First-principles data

## bare (100) face of MgO, surface Mg atom (bonded to 4 O, and to 2 F of the adsorbate; level with the adsorbate-free surface's top heavy atom; one of 2 alike) beside reacted hexafluorobutadiene (split into C4F5 (on Mg and O) and F (on Mg)), areal coverage of 0.71 per square nanometer
r²SCAN ΔSCF on r²SCAN+rVV10 geometries results
remark: its lab check passed, but had no case like this; other products may be lower
Mg 2p3/2 BE shift from the substrate signal: 1.05 eV
ΔBE_initial(Mg 2p3/2) vs. substrate peak: 0.76 eV
final-state contribution to the Mg 2p3/2 core-level shift relative to the substrate peak: 0.29 eV